When a Ge dangling bond (backed by three Ge) with added F near the interface of GeO2 on Ge(001) (model 2) (d_int = 0.0 Å (in Ge, from interface #2)) is calculated with HISS (remark: one site in one model; the site was built around H, so may be tight; a lower structure may be missing; not checked against measurements), the binding energy (positive if bound) relative to a free F atom (charge 0 before and after) is 4.41 eV, the binding energy (positive if bound) relative to a free F atom (Fermi level at the VBM of Ge) is 4.41 eV, the binding energy (positive if bound) relative to a free F atom (Fermi level at mid-gap of Ge) is 4.20 eV and the binding energy (positive if bound) relative to a free F atom (Fermi level at the CBM of Ge) is 3.74 eV.

When a single Al adatom on Cu(110) under 1.5% of biaxial tension is calculated with transition-state theory on PBEsol with r²SCAN+rVV10's prefactor (remark: not checked against measurements), the rate per path of hopping in the easiest direction (25 °C) is 1.2e+09 s⁻¹, the rate per path of hopping in the easiest direction (100 °C) is 6.1e+09 s⁻¹, the rate per path of hopping in the easiest direction (250 °C) is 3.7e+10 s⁻¹ and the rate per path of hopping in the easiest direction (400 °C) is 1e+11 s⁻¹.

We ran r²SCAN-D4//ωB97X-D3(BJ) on the reactant-side complex (gas-phase ligand exchange, MoH2Cl2 + SiH4 → MoH3Cl + SiH3Cl) (total spin 1) (remark: not checked against measurements) and found that its enthalpy at 298 K relative to the separated reactants is -32.8 kJ/mol.

When V_O defect in the interface region of a-Al2O3 on a-SiO2 (5.2 Å into the amorphous Al2O3 from interface 1, total charge 0, reaction: among the atoms of the O vacancy + H2, a step that breaks Al-O, Al-H, Al-H, Al-O, Al-H and Al-O and forms Al-O, Al-O, Al-O and Al-H) is calculated with r²SCAN + harmonic transition-state theory (remark: one path at one site in one model; a more direct path may be much lower; more than one step, with one saddle converged; the products have a lower arrangement; the end differs between HSE06 and r2SCAN; only H's modes are counted, with one too many at the saddle; no tunnelling; not checked against measurements), the kinetic isotope effect on the reverse rate, hydrogen over deuterium (at 125 °C) is 0.9 and the kinetic isotope effect on the reverse rate, hydrogen over deuterium (at 400 °C) is 1.0.

When a Ga atom (in C2H7GaNO; bonded to O and N, and to 2 O of the surface) of the adsorbed product of the step O-Ga(NMe2)2* + H2O → O-Ga(NMe2)(OH)* + HNMe2 (earlier: Ga(NMe2)3 monomer binds at O-H and loses NMe2 as HNMe2) on a-InGaZnO4 with OH coverage of 6.9 nm⁻² (0.86 nm⁻² coverage) is calculated with r²SCAN on r²SCAN+rVV10 geometries (remark: one small patch, and a learned potential made the glass; the surface is metastable, as it has a lower form; the product may have lower forms), the Bader charge of Ga (ground state) is 1.83 e, the Bader charge of Ga (with the core hole, counting its charge) is 2.20 e and the adsorbate's gain of Bader electrons with the core hole (which overstates the charge transfer) is 0.35.

When S on Si's site next to interstitial N in diamond cubic Si (Fd-3m) (charge 0, spin 1/2, about Cs symmetry, nucleus: Si with 4 Si at 2.35 to 2.36 Å, 3.87 Å from the atom with the most spin) is calculated with HSE (remark: the cell is far too small for this state), the net spin on the atom (in its Voronoi cell) is 0.010 electrons, the net s spin on the atom (in its PAW sphere) is 0.002 electrons and the net p spin on the atom (in its PAW sphere) is 0.001 electrons.

When cubic CdSe (#216) (tensile loading in the [110] direction, uniaxial stress state) is calculated with r²SCAN, the distance between the Cd-Se neighbours that the load stretches most (at 12.5% tensile strain) is 2.729 Å, the distance between the Cd-Se neighbours that the load stretches most (at 15% tensile strain) is 2.749 Å, the distance between the Cd-Se neighbours that the load stretches most (at 17.5% tensile strain) is 2.767 Å, the distance between the Cd-Se neighbours that the load stretches most (at 20% tensile strain) is 2.783 Å and the distance between the Cd-Se neighbours that the load stretches most (at 22.5% tensile strain) is 2.798 Å.

We ran DLPNO-CCSD(T)/CBS//B3LYP-D4 plus ωB97M-V/SMD solvation on the aqueous cleavage of the Si-F bond of Si(OH)3-F by water (2 further explicit waters, in pure water, associative path) (remark: this method missed its lab check) and found that its Gibbs energy of the reactant complex relative to the separated reactants (25 °C) is 10.4 kJ/mol, its Gibbs energy of the first transition state relative to the separated reactants (Si-O forms, 25 °C) is 43.7 kJ/mol, its Gibbs energy of the first intermediate relative to the separated reactants (adduct, 25 °C) is 43.6 kJ/mol, its Gibbs energy of the second intermediate relative to the separated reactants (adduct, 25 °C) is 77.6 kJ/mol, its Gibbs energy of the third transition state relative to the separated reactants (Si-F breaks and 2 H transfers, 25 °C) is 91.5 kJ/mol and its Gibbs energy of the product complex relative to the separated reactants (25 °C) is 43.8 kJ/mol.

When a CuInP2S6-type monolayer of CuBiP2Se6 (in a form with no polar shift, on its own relaxed lattice) is calculated with r²SCAN+rVV10 (remark: not checked against measurements), the energy relative to the polar form is 106.51 meV per 10-atom cell.

We ran ωB97M-V//r²SCAN+rVV10 on the ligand transfer F* + HCl → Cl* + HF, which hands Cl to the added Zn atom (originally bonded to 5 F) on ZnF2(110) with one added ZnF2 unit (1.65 nm² cell) (remark: not checked against measurements) and found that its energy of the most strongly bound state found (relative to the separated reactants) is -1.11 eV.

When substitutional Ni on the La site in A-type La2O3 (charge +1, spin 2, about Cs symmetry, nucleus: O with 1 Ni at 1.86 Å and 3 La at 2.52 to 2.67 Å, 1.86 Å from the atom with the most spin, mean of 2 alike) is calculated with PBEsol on HSE06 geometries (remark: a lower, rearranged state exists), the isotropic ¹⁷O hyperfine coupling a is -9.83 MHz, the axial ¹⁷O hyperfine coupling b (A∥ = a + 2b) is 4.04 MHz, the quadrupole coupling eQVzz/h of ¹⁷O is -3.11 MHz and the net spin on the atom (in its Voronoi cell) is 0.391 electrons.

When Cd diffusion via vacancies in cubic RuSi (#221) (on the Ru sublattice, in a pair with one Ru vacancy) is calculated with optB86b-vdW on r²SCAN geometries (remark: the same calculation in r2SCAN missed its lab check; may not be converged with the cell's size), the activation energy of diffusion at a fixed vacancy concentration is 3.12 eV.

When an O atom (bonded to H and C, and to Ti of the surface) of intact adsorbed BuOH on surface-hydroxylated anatase TiO2(001) (4.7 OH_t/nm²) (0.78 nm⁻² coverage) is calculated with HSE06 ΔSCF on r²SCAN+rVV10 geometries (remark: not checked against measurements; the real surface's full reconstruction is left out), the core-level O 1s binding-energy shift (relative to O bonded to H and C in gaseous BuOH) is 0.50 eV.

When one CH4 molecule in amorphous GeS2 (at one cell's lowest site, centred 2.98 Å from the nearest atom of the undisturbed glass, closest contact H to S 2.77 Å, at rest) is calculated with r²SCAN+rVV10 (remark: a learned potential made the glass), the harmonic wavenumber of the guest with the glass held still (13th highest mode) is 120 cm-1, the harmonic wavenumber of the guest with the glass held still (14th highest mode) is 100 cm-1 and the harmonic wavenumber of the guest with the glass held still (15th highest mode) is 90 cm-1.

We ran optB88-vdW//rev-vdW-DF2 on the elementary step SiBrCl* + * → SiBr* + Cl* on Mo5Si3(110) with Si termination (remark: the same calculation in rev-vdW-DF2 missed its lab check) and found that its activation barrier from the adsorbed reactant is 0.78 eV.

When a shorted KNbO3-based FeCAP (P4mm phase, (001) orientation) with Fe(001) electrodes (t_FE = 17 cation layers, NbO2-terminated, BCC Fe strained to the ferroelectric's lattice, sharp interfaces, single domain) is calculated with r²SCAN+rVV10 (remark: not checked against measurements; sensitive to the k-mesh; carriers spilled into the film in r2SCAN+rVV10, so barriers and fields reflect a pinned band edge, not the interface), the electric displacement field in the film's middle is 21.7 μC/cm².

When Zn2SnO4 (P4122) with W at 3.1×10²¹ cm⁻³ on 12.5% of Zn sites (periodic supercell, dopant charge state q = 0, site next to 6 O, undoped r2SCAN cell parameters, site point group 2, SOC not included) is calculated with r²SCAN (remark: not checked against measurements; the valence band edge is ill-defined), the shift on doping of the fourth-lowest level into which the valence band edge splits (majority spin) is 7.886 eV and the spectral weight of the fourth-lowest level into which the valence band edge splits (majority spin) is 7 %.

When N2O(ads) → N2(ads) + O(ads) on Ru(0001) with 1.3 nm⁻² of preadsorbed 1,5-cyclooctadiene (1.59 nm² cell, cod: 1,5-cyclooctadiene) is calculated with RPBE//rev-vdW-DF2 (remark: the clean surface's value is doubtful; the clean surface's cell may differ in width), the energy of the transition state less that on the clean surface, both relative to the gas is 0.00 eV.

When gaseous SiHFClBr (name: bromochlorofluorosilane) is calculated with G0W0@ωB97X-D3(BJ)//ωB97X-D3(BJ), the binding energy of occupied level 7 (counted from the highest, with levels of like energy grouped) is 16.9 eV and the binding energy of occupied level 8 (counted from the highest, with levels of like energy grouped) is 19.4 eV.

When a single Mn adatom on clean GaAs(110) (no chemical reaction with the support) is calculated with HSE06+D3(BJ)//r²SCAN+rVV10 (remark: the same calculation in r2SCAN+rVV10 missed its lab check), the binding energy against the free atom (positive if bound) is 2.09 eV.

When an N atom (in C11H24HfN3; bonded to 2 C and Hf; N-C 1.45 Å, N-Hf 2.12 Å) of reacted HfCp(NMe2)3 (turned into C11H24HfN3 (with H from the slab, on O)) on (0001) surface of β-Si3N4 with OH and NH coverages of 6.0 and 6.0 nm⁻² (0.67 nm⁻² coverage) is calculated with HSE06 ΔSCF on r²SCAN+rVV10 geometries (remark: not checked against measurements; the surface is metastable, as it has a lower form; other products may be lower), the core-level N 1s binding-energy shift (relative to N bonded to 2 C and Hf in gaseous HfCp(NMe2)3, a mean over 3 such atoms) is -0.34 eV.

When a single Mg adatom on the Au(100) surface is calculated with r²SCAN+rVV10, the distance to the nearest Au atom (at the easiest hop's saddle) is 2.52 Å, the height above the clean surface's outermost atom (at the easiest hop's saddle) is 1.95 Å, the Bader charge (at the easiest hop's saddle) is 1.22 e and the magnitude of its Hirshfeld spin moment (at the easiest hop's saddle) is 0.00 μB.

We ran a collision-limit estimate on PBE0-D3(BJ) on the gas-phase reaction Ti(iBu)(OMe)3 → Ti(OMe)3 + iBu (remark: not checked against measurements) and found that its log10 of an upper bound on the high-pressure rate constant in s⁻¹ (200 °C) is -3.1, its log10 of an upper bound on the high-pressure rate constant in s⁻¹ (300 °C) is 1.1 and its log10 of an upper bound on the high-pressure rate constant in s⁻¹ (400 °C) is 4.1.

When the bound C–vacancy pair, with the vacancy on the Si site, in hexagonal Ti5Si3 (#193) (C coordinated by 6 Ti) is calculated with r²SCAN+rVV10 on rescaled r²SCAN geometries (remark: not checked against measurements), the binding energy of interstitial C to the vacancy (positive if they attract, without zero-point energy) is 0.27 eV and the binding energy of interstitial C to the vacancy (positive if they attract, with zero-point energy from r2SCAN) is 0.28 eV.